## Ba1 F2 O5 Te1 W1 (space group P21/c, No. 14), O vacancy (VO), site 4e at 0.29 0.51 0.41
DD-RSH-CAM results
remark: further charges may be stable
transition level above valence band (+2/0): 3.44 eV
transition level below conduction band (+2/0): 2.46 eV

## CaLaGa3S7 (space group P21), Mg on Ga's site, site 2a at 0.51 0.15 0.76
HSE06 hybrid DFT results
transition level above valence band (+1/0): 0.48 eV
transition level below conduction band (+1/0): 2.85 eV
transition level above valence band (0/-1): 0.64 eV
transition level below conduction band (0/-1): 2.69 eV

## Al1 Ga1 O4 Zn1 (space group Imma, No. 74), H interstitial defect (H(i))
r²SCAN with HSE06 band edges results
transition level above valence band (+1/-1): 4.29 eV
transition level below conduction band (+1/-1): 0.80 eV

## Cd1 Hg3 S4 (space group I-42m, No. 121), Cd-site In (InCd)
HSE06 hybrid DFT results
transition level above valence band (+1/0): 0.82 eV
transition level below conduction band (+1/0): 0.00 eV

## Ag2 B2 S3 Se1 (space group C2, No. 5), S vacancy (VS), site 4c at 0.26 0.22 0.35
DD-RSH-CAM results
transition level above valence band (+2/0): 1.23 eV
transition level below conduction band (+2/0): 1.80 eV
transition level above valence band (0/-1): 2.19 eV
transition level below conduction band (0/-1): 0.85 eV
transition level above valence band (-1/-2): 2.60 eV
transition level below conduction band (-1/-2): 0.44 eV

## Mg2 O4 Si1 (space group Fd-3m, No. 227), O interstitial (O(i))
r²SCAN with HSE06 band edges results
remark: further charges may be stable
transition level above valence band (+1/0): 1.18 eV
transition level below conduction band (+1/0): 5.80 eV
transition level above valence band (0/-2): 4.73 eV
transition level below conduction band (0/-2): 2.26 eV

## 2H-MoS2 (space group P63/mmc), Ta on Mo's site next to a vacancy of S
r2SCAN meta-GGA results
transition level above valence band (-1/-2): 1.14 eV

## Mg2 S2 Se1 Zn1 (space group Cmc21, No. 36), Se-site N (NSe)
r²SCAN with HSE06 band edges results
remark: further charges may be stable
transition level above valence band (+2/0): 0.24 eV
transition level below conduction band (+2/0): 3.57 eV
transition level above valence band (0/-1): 0.92 eV
transition level below conduction band (0/-1): 2.89 eV

## tungstenite (WS2) (space group P63/mmc, No. 194), O–C complex (OS–CS)
HSE06 hybrid DFT results
remark: C_S–O_S(0) has its parts in two layers; C_S–O_S(-1) has its parts in two layers
transition level above valence band (0/-1): 0.56 eV
transition level below conduction band (0/-1): 0.95 eV

## Ba5V3O12F apatite, F vacancy (Vac(F))
r²SCAN with HSE06 band edges results
transition level above valence band (+1/0): 4.55 eV
transition level below conduction band (+1/0): 1.13 eV
transition level above valence band (0/-1): 5.08 eV
transition level below conduction band (0/-1): 0.60 eV

## beta-SrCN2 (space group R-3m), Si on N's site
r²SCAN with HSE06 band edges results
remark: further charges may be stable
transition level above valence band (+3/+1): 1.51 eV
transition level below conduction band (+3/+1): 2.88 eV
transition level above valence band (+1/0): 1.78 eV
transition level below conduction band (+1/0): 2.60 eV
transition level above valence band (0/-1): 2.55 eV
transition level below conduction band (0/-1): 1.83 eV

## hexagonal BN, C–C complex (CN–CN)
PBE0 results
transition level above valence band (+1/0): 0.66 eV
transition level above valence band (0/-1): 2.51 eV
transition level above valence band (-1/-2): 4.19 eV

## CuZn2InSe4 (space group I-42m), N on Se's site
r²SCAN with HSE06 band edges results
transition level above valence band (0/-1): 0.06 eV
transition level below conduction band (0/-1): 1.37 eV

## Al1 Sb1 Te1 Zn1 (space group R3m, No. 160), Zn-site Fe (FeZn)
r²SCAN+rVV10 with HSE06 band edges results
transition level above valence band (+1/0): 0.09 eV
transition level below conduction band (+1/0): 1.96 eV
transition level above valence band (0/-1): 1.16 eV
transition level below conduction band (0/-1): 0.89 eV

## Mg1 Se2 Zn1 (space group Cm, No. 8), Mg-site Al (AlMg), site 2a at 0.25 0 0.74
r²SCAN+rVV10 with HSE06 band edges results
transition level above valence band (+1/0): 2.96 eV
transition level below conduction band (+1/0): 0.04 eV

## Mg1 Se3 Zn2 (space group Cc, No. 9), Zn vacancy (VZn), site 4a at 0.0 0.25 0.5
r²SCAN with HSE06 band edges results
transition level above valence band (-1/-2): 1.38 eV
transition level below conduction band (-1/-2): 1.40 eV